Computed values

crystal, case, functional, result
reactant complex (RC) for the ligand-exchange reaction MoO2I2 + Al(CH3)3 → MoO2(CH3)I + Al(CH3)2I in the gas phase, S = 0, ωB97X-D3(BJ), d(Al–I) for the bond formed by the reaction 4.89 angstrom; MBO of the Al–I bond that forms in the reaction 0.00
an intermediate of the gas-phase ligand exchange TiI4 + Al(CH3)3 → Ti(CH3)I3 + Al(CH3)2I, "singlet, with both the old and the new bonds", ωB97X-D3(BJ), d(Al–I) for the bond formed by the reaction 2.57 angstrom; MBO of the Al–I bond that forms in the reaction 0.64
intermediate in the gas-phase exchange of ligands between TiI4 and Al(C2H5)3 to give Ti(C2H5)I3 and Al(C2H5)2I, "singlet, both breaking and forming bonds present", ωB97X-D3(BJ), d(Al–I) for the bond formed by the reaction 2.56 angstrom; MBO of the Al–I bond that forms in the reaction 0.70
intermediate in the gas-phase exchange of ligands between TiI4 and AlH3 to give TiHI3 and AlH2I, "singlet, both breaking and forming bonds present", ωB97X-D3(BJ), d(Al–I) for the bond formed by the reaction 2.51 angstrom; MBO of the Al–I bond that forms in the reaction 0.90
ligand-exchange pathway from Al(CH3)3 + AlI3 to Al(CH3)2I + Al(CH3)I2 in the gas phase, -, ωB97X-D3(BJ), length of the newly formed Al–I bond in the first product 2.47 angstrom; Mayer bond order of the new Al-I bond in the first product 1.13; charge on Al in the first product from Hirshfeld population analysis 0.53 e; newly formed Al–C bond distance in product 2 1.93 angstrom; Mayer bond order of the new Al-C bond in the second product 1.14; net charge on Al in the second product from Hirshfeld population analysis 0.44 e
the product complex of the gas-phase ligand exchange TiI4 + Al(N(CH3)2)3 → Ti(N(CH3)2)I3 + Al(N(CH3)2)2I, singlet, ωB97X-D3(BJ), d(Al–I) for the bond formed by the reaction 2.50 angstrom; MBO of the Al–I bond that forms in the reaction 1.14